Calculated properties

formula & space group & method & remark & formation energy from the elements [eV per atom] \\
\hline
Lu$_2$Ac$_2$Te$_5$S & Cm & HSE06 & - & -1.8 \\
AuSi$_2$P$_3$ & Imm2 & optPBE-vdW & doubtful: it includes the strain energy of another functional's geometry & -0.1 \\
Sr$_3$BaH$_4$As$_4$ & Imm2 & HSE06 & - & -0.7 \\
ZnIn2Te2Se2 & C2 & HSE06 & - & -0.6 \\
CdSnSe$_2$ & P6$_3$mc & r2SCAN+rVV10 & - & -0.4 \\
cesium strontium bromide & Pnma & PET-OMat-S (machine-learned potential) & - & -2.2 \\
Ga$_2$TeSe & P4mm & optB88-vdW & - & -0.3 \\
PdCuGa2 & Fm-3m & HSE06 & doubtful: it includes the strain energy of another functional's geometry & -0.4 \\
GaInPdRu & Pmmm & r2SCAN & - & -0.4 \\
NiGeF6 & R-3 & HSE06 & doubtful: it includes the strain energy of another functional's geometry & -2.5 \\
ZnHfN2 & R-3m & HSE06 & - & -1.0 \\
SrBi2ZrO6 & R3 & SevenNet-0 (machine-learned potential) & - & -2.2 \\
Sr2SnTe3Se & Ama2 & LDA & doubtful: it includes the strain energy of another functional's geometry & -1.1 \\
Mg2Zn3S3Se2 & Cm & MACE-MPA-0 (machine-learned potential) & - & -1.0 \\
Na$_2$RbCs$_3$P$_2$ & P3m1 & HSE06 & doubtful: it relaxed to a cell whose proportions differ from the given one's by over 8% & -0.2 \\
LiPd2Cu9 & P-3m1 & LDA & doubtful: it includes the strain energy of another functional's geometry & -0.1 \\
Fe2Co3Mn & P4mm & r2SCAN+rVV10 & - & 0.0 \\
In$_6$N$_2$P$_2$SbAs & P1 & r2SCAN+SOC & doubtful: it includes the strain energy of another functional's geometry & -0.1 \\
Zr2N2S & I4/mmm & rSCAN & - & -1.8 \\
Mg2As2S4BrCl & Cm & MACE-MPA-0 (machine-learned potential) & - & -0.9 \\
B$_7$As$_2$Sb$_5$ & R3m & HSE06 & - & 0.2 \\
cubic SnRuMn$_2$ & F-43m & optPBE-vdW & - & 0.1 \\
PdAl2 & P-62m & LDA & - & -0.6 \\
CoReGe & P6$_3$/mmc & HSE06 & - & 0.4 \\
GaInB$_2$N$_4$ & Amm2 & PBEsol & doubtful & -0.3 \\
BiYCd$_2$O$_6$ & R3 & LDA & doubtful: it includes the strain energy of another functional's geometry & -1.9 \\
AgZn$_3$Ba$_2$ & R-3m & PBEsol & - & -0.1 \\
cubic perovskite CsMgCl3 & Pm-3m & LDA & - & -2.2 \\
WV & Pm-3m & r2SCAN+rVV10 & - & -0.1 \\
Rh$_2$CaSrGe$_2$ & P4mm & PBEsol & - & -0.7 \\
ZnNiHfMg & F-43m & HSE06 & - & -0.2 \\
MgWPt2 & P4/mmm & HSE06 & doubtful: it includes the strain energy of another functional's geometry & -0.6 \\